At the r2SCAN on HSE06 geometries level, ruthenium at the aluminum position (Ru_{Al}) in corundum (alumina) (charge -2, spin 1/2, about C1 symmetry) (remark: this charge is never the stable one) shows a net unpaired spin on all aluminum atoms combined of 0.01 electrons, a net unpaired spin on all oxygen atoms combined of 0.19 electrons and a net unpaired spin on all ruthenium atoms combined of 0.80 electrons.